MnNiRuSi (space group F-43m) by DFT (r2SCAN) -> site moments (Mn) 3.60 μB, site moments (Ni) 0.81 μB, site moments (Ru) 0.47 μB
RhPt6Zn (space group P4/mmm) by DFT (r2SCAN) -> site moments (Rh) 0.94 μB